DFT results

V_O with 2 H added near the interface of Al2O3 on Ga-terminated GaAs(001), 0.1 Å into the amorphous Al2O3 from interface 1, the upper cation-terminated (001) face of GaAs against Al2O3
functional: HISS
remark: one site in one model; shallow levels aren't counted; the passivant doesn't stay bonded at the defect; includes a wider rearrangement of the stack
charge state with minimum formation energy at the GaAs VBM: 4 e
lowest-energy charge state with the Fermi level at the GaAs CBM: -2 e